First-principles data

Within HSE06 on r2SCAN geometries, an O atom (bonded to 3 Ga; 1.70 Å from the defect) at an O vacancy holding two H (charge +2; as one H on metal and a hydroxyl; the missing O was bonded to 3 Ga; nearest metals Ga at 1.5 Å, Zn at 2.9 Å, Ga at 3.0 Å, Ga at 3.0 Å and Ga at 3.0 Å) in amorphous In-Ga-Zn oxide (In:Ga:Zn = 1:4:1) (remark: such values missed their lab check; a learned potential made the glass; includes a lasting rearrangement of the glass; the sign means little, as η is near 1) is found to have a quadrupole coupling C_Q of ¹⁷O of -4.30 MHz. An O atom (bonded to 2 In and 2 Zn at 1.97 to 2.27 Å) in a-In-Zn-O (cation ratio In:Zn = 1:2) (defect-free, quenched sample 5) was studied in LAK on r2SCAN geometries (remark: such values missed their lab check; a learned potential made the glass), where its quadrupole coupling C_Q of ¹⁷O equals 3.04 MHz. An O atom (bonded to 3 In and 1 Ga; 2.89 Å from the defect) at an O vacancy with one H 4.4 Å away (charge +1; as H on metal; the missing O was bonded to 1 In and 2 Ga; the metals nearest to the vacant site are Ga at 2.1 Å, Ga at 2.5 Å, In at 2.7 Å, In at 3.1 Å and Ga at 3.2 Å) in amorphous In-Ga oxide (In:Ga = 2:1) was studied in LAK on r2SCAN geometries (remark: such values missed their lab check; a learned potential made the glass), where its quadrupole coupling C_Q of ¹⁷O equals 3.24 MHz. Within LAK on r2SCAN geometries, an O atom (bonded to 1 Ga and 2 Zn; 2.92 Å from the defect) at interstitial H (charge +1; as a hydroxyl; nearest metals Zn at 2.4 Å, Ga at 2.5 Å, Zn at 2.6 Å, Ga at 2.6 Å and Zn at 2.8 Å) in a-Ga-Zn-O (cation ratio Ga:Zn = 1:5) (remark: such values missed their lab check; a learned potential made the glass) is found to have a quadrupole coupling C_Q of ¹⁷O of -3.41 MHz. An O atom (bonded to 1 Ga and 2 Zn at 1.85 to 1.93 Å) in amorphous Ga-Zn oxide (Ga:Zn = 1:1) (defect-free, quenched sample 3) was studied in r2SCAN with semicore states (remark: such values missed their lab check; a learned potential made the glass), where its quadrupole coupling C_Q of ¹⁷O equals 4.86 MHz. Within r2SCAN, an O atom (bonded to 1 In, 1 Ga and 1 Zn; 3.15 Å from the defect) at an O vacancy (charge 0; the missing O was bonded to 3 Zn; nearest metals Zn at 1.6 Å, Zn at 1.7 Å, Zn at 2.1 Å, Zn at 3.0 Å and Zn at 3.0 Å) in amorphous phase of In-Ga-Zn-O with 1:1:4 cation stoichiometry (remark: such values missed their lab check; a learned potential made the glass) is found to have a quadrupole coupling C_Q of ¹⁷O of 3.91 MHz and a field-gradient asymmetry η of 0.45. Within r2SCAN, an O atom (bonded to 1 In and 3 Zn; 3.65 Å from the defect) at interstitial H (charge +1; as a hydroxyl; nearest metals Zn at 2.5 Å, Ga at 2.5 Å, Zn at 2.5 Å, In at 2.7 Å and In at 2.7 Å) in amorphous phase of In-Ga-Zn-O with 2:1:2 cation stoichiometry (remark: such values missed their lab check; a learned potential made the glass; includes a lasting rearrangement of the glass) is found to have a quadrupole coupling C_Q of ¹⁷O of -2.00 MHz and a field-gradient asymmetry η of 0.20. An O atom (bonded to 1 In and 2 Ga; to 1 In, 2 Ga and 1 Zn without the defect; 2.37 Å from the defect) at an O vacancy (charge +2; the missing O was bonded to 1 In and 2 Ga; nearest metals In at 1.9 Å, Ga at 2.5 Å, Ga at 2.6 Å, Ga at 3.0 Å and Ga at 3.3 Å) in amorphous In-Ga-Zn oxide (In:Ga:Zn = 2:3:1) was studied in LAK on r2SCAN geometries (remark: such values missed their lab check; a learned potential made the glass), where its quadrupole coupling C_Q of ¹⁷O equals 4.05 MHz. An O atom (bonded to 2 In and 2 Ga; 3.21 Å from the defect) at an O vacancy (charge 0; the missing O was bonded to 1 In and 2 Ga; nearest metals Ga at 1.5 Å, In at 1.8 Å, Ga at 2.3 Å, Ga at 3.2 Å and Ga at 3.4 Å) in a-In-Ga-O (cation ratio In:Ga = 1:5) was studied in LAK on r2SCAN geometries (remark: such values missed their lab check; a learned potential made the glass), where its quadrupole coupling C_Q of ¹⁷O equals -1.86 MHz. An O atom (bonded to 3 In; 2.52 Å from the defect) at an O vacancy holding one H (charge -1; as H on metal; the missing O was bonded to 4 In; nearest metals In at 1.7 Å, In at 2.4 Å, In at 2.5 Å, In at 2.5 Å and Zn at 2.8 Å) in a-In-Zn-O (cation ratio In:Zn = 2:1) was studied in LAK on r2SCAN geometries (remark: such values missed their lab check; a learned potential made the glass; it may ionize in a larger cell; metals trap two of the electrons, and in HSE06 such forms are almost never as stable as charge +1; includes a lasting rearrangement of the glass), where its quadrupole coupling C_Q of ¹⁷O equals 3.25 MHz. Within LAK on r2SCAN geometries, an O atom (bonded to 2 In and 2 Ga; to 2 In and 1 Ga without the defect; 3.77 Å from the defect) at an O vacancy (charge +2; the missing O was bonded to 3 In and 1 Ga; nearest metals In at 2.3 Å, In at 2.3 Å, Ga at 2.5 Å, In at 2.9 Å and Ga at 3.6 Å) in a-In-Ga-O (cation ratio In:Ga = 1:2) (remark: such values missed their lab check; a learned potential made the glass; includes a lasting rearrangement of the glass) is found to have a quadrupole coupling C_Q of ¹⁷O of 2.92 MHz. An O atom (bonded to 1 Ga and 3 Zn; 3.20 Å from the defect) at interstitial H (charge -1; as a hydroxyl; nearest metals Zn at 2.4 Å, Zn at 2.4 Å, Zn at 2.7 Å, Zn at 2.9 Å and Ga at 3.3 Å) in a-Ga-Zn-O (cation ratio Ga:Zn = 1:2) was studied in HSE06 on r2SCAN geometries (remark: such values missed their lab check; a learned potential made the glass; metals trap two of the electrons, and in HSE06 such forms are almost never as stable as charge +1; includes a lasting rearrangement of the glass), where its quadrupole coupling C_Q of ¹⁷O equals 3.05 MHz. Within LAK on r2SCAN geometries, an O atom (bonded to 4 In; 2.78 Å from the defect) at an O vacancy (charge +2; the missing O was bonded to 4 In; nearest metals In at 2.1 Å, In at 2.4 Å, In at 2.6 Å, In at 3.1 Å and In at 3.1 Å) in a-In-Zn-O (cation ratio In:Zn = 5:1) (remark: such values missed their lab check; a learned potential made the glass) is found to have a quadrupole coupling C_Q of ¹⁷O of 2.99 MHz. An O atom (bonded to 2 In and 2 Zn; 3.31 Å from the defect) at an O vacancy (charge +2; the missing O was bonded to 2 Ga and 1 Zn; nearest metals Ga at 1.8 Å, Zn at 1.9 Å, Ga at 2.7 Å, In at 3.1 Å and Zn at 3.1 Å) in amorphous In-Ga-Zn oxide (In:Ga:Zn = 1:3:6) was studied in HSE06 on r2SCAN geometries (remark: such values missed their lab check; a learned potential made the glass), where its quadrupole coupling C_Q of ¹⁷O equals 3.80 MHz. Within r2SCAN, an O atom (bonded to 3 In and 1 Ga; 2.75 Å from the defect) at an O vacancy holding one H (charge +1; as H on metal; the missing O was bonded to 2 Ga and 1 Zn; nearest metals Ga at 1.8 Å, Zn at 1.9 Å, Ga at 2.8 Å, Ga at 3.2 Å and In at 3.5 Å) in amorphous phase of In-Ga-Zn-O with 10:1:1 cation stoichiometry (remark: such values missed their lab check; a learned potential made the glass) is found to have a quadrupole coupling C_Q of ¹⁷O of -2.64 MHz and a field-gradient asymmetry η of 0.45. Within HSE06 on r2SCAN geometries, an O atom (bonded to 3 Ga; to 4 Ga without the defect; 2.45 Å from the defect) at an O vacancy (charge 0; the missing O was bonded to 3 Ga; nearest metals Ga at 1.4 Å, Ga at 1.6 Å, Ga at 2.0 Å, Ga at 2.8 Å and Zn at 3.1 Å) in a-Ga-Zn-O (cation ratio Ga:Zn = 5:1) (remark: such values missed their lab check; a learned potential made the glass) is found to have a quadrupole coupling C_Q of ¹⁷O of 4.82 MHz. An O atom (bonded to 2 In and 1 Ga; 3.65 Å from the defect) at an O vacancy (charge 0; the missing O was bonded to 2 In and 1 Ga; nearest metals In at 1.6 Å, Ga at 1.7 Å, In at 2.2 Å, In at 3.1 Å and Zn at 3.5 Å) in amorphous phase of In-Ga-Zn-O with 3:1:1 cation stoichiometry was studied in HSE06 on r2SCAN geometries (remark: such values missed their lab check; a learned potential made the glass), where its quadrupole coupling C_Q of ¹⁷O equals 3.66 MHz. An O atom (neighbours Ga at 1.83 Å (which has 4 O), Ga at 1.88 Å (4 O), Ga at 1.90 Å (4 O); 3.37 Å from the defect) at an O vacancy holding one H (charge -1; as H on metal; the missing O was bonded to 3 Ga; nearest metals Ga at 1.9 Å, Ga at 2.0 Å, Ga at 2.2 Å, Ga at 3.0 Å and Ga at 3.2 Å) in amorphous Ga2O3 was studied in r2SCAN (remark: such values missed their lab check; a learned potential made the glass; metals trap two of the electrons), where its quadrupole coupling C_Q of ¹⁷O equals 5.92 MHz and its field-gradient asymmetry η equals 0.43. An O atom (bonded to 2 In and 1 Ga; 3.03 Å from the defect) at interstitial H (charge -1; as a hydroxyl; nearest metals Ga at 2.3 Å, In at 2.5 Å, Ga at 2.5 Å, In at 2.6 Å and In at 2.9 Å) in amorphous phase of In-Ga-Zn-O with 3:2:1 cation stoichiometry was studied in HSE06 on r2SCAN geometries (remark: such values missed their lab check; a learned potential made the glass; metals trap two of the electrons, and in HSE06 such forms are almost never as stable as charge +1; includes a lasting rearrangement of the glass), where its quadrupole coupling C_Q of ¹⁷O equals 5.54 MHz. An O atom (bonded to 2 Ga and 2 Zn at 1.83 to 2.11 Å) in amorphous phase of In-Ga-Zn-O with 1:3:2 cation stoichiometry (defect-free, quenched sample 6) was studied in LAK on r2SCAN geometries (remark: such values missed their lab check; a learned potential made the glass), where its quadrupole coupling C_Q of ¹⁷O equals 3.87 MHz. Within LAK on r2SCAN geometries, an O atom (bonded to 3 Ga at 1.82 to 2.03 Å) in amorphous Ga-Zn oxide (Ga:Zn = 2:1) (defect-free, quenched sample 7) (remark: such values missed their lab check; a learned potential made the glass) is found to have a quadrupole coupling C_Q of ¹⁷O of 4.63 MHz. Within r2SCAN with semicore states, an O atom (bonded to 4 Zn at 1.97 to 2.08 Å) in a-In-Zn-O (cation ratio In:Zn = 1:3) (defect-free, quenched sample 6) (remark: such values missed their lab check; a learned potential made the glass) is found to have a quadrupole coupling C_Q of ¹⁷O of -2.42 MHz. An O atom (bonded to 2 In and 2 Zn; 3.18 Å from the defect) at an O vacancy holding one H (charge -1; as H on metal; the missing O was bonded to 1 In and 2 Zn; nearest metals Zn at 1.7 Å, In at 1.9 Å, Zn at 2.0 Å, Zn at 3.1 Å and Zn at 3.4 Å) in a-In-Zn-O (cation ratio In:Zn = 1:1) was studied in r2SCAN (remark: such values missed their lab check; a learned potential made the glass; it may ionize in a larger cell; metals trap two of the electrons, and in HSE06 such forms are almost never as stable as charge +1), where its quadrupole coupling C_Q of ¹⁷O equals 2.62 MHz and its field-gradient asymmetry η equals 0.75. An O atom (bonded to 3 Ga; 2.47 Å from the defect) at an O vacancy with one H 2.1 Å away (charge -1; as H on metal; the missing O was bonded to 3 Ga; the metals nearest to the vacant site are Ga at 1.7 Å, In at 1.7 Å, Ga at 2.7 Å, Ga at 3.3 Å and Ga at 3.4 Å) in a-In-Ga-O (cation ratio In:Ga = 1:1) was studied in LAK on r2SCAN geometries (remark: such values missed their lab check; a learned potential made the glass; metals trap two of the electrons, and in HSE06 such forms are almost never as stable as charge +1; includes a lasting rearrangement of the glass), where its quadrupole coupling C_Q of ¹⁷O equals 6.02 MHz.